Calculations on Cs4WS5 in P21/m with r²SCAN yield a magnetization M of 0.00 μB per atom.
With r²SCAN, we obtain for monoclinic In₂SiO₅ in P2₁/c, #14 an average volume per atom of 13.2 A^3/atom.
With spin-polarised G0W0@r2SCAN+U, we obtain for tetragonal Ta₂VO₆ in P4₂/mnm, #136 (start: r²SCAN+U) an energy separation from the CBM up to the lowest empty d state in one-shot GW on r2SCAN+U of 0.00 eV.
Calculations on the (001) surface plane of orthorhombic WReCo₂B₂ in Pmn2₁, #31 (without spin polarization) with r²SCAN yield a surface energy of 3.58 J/m2.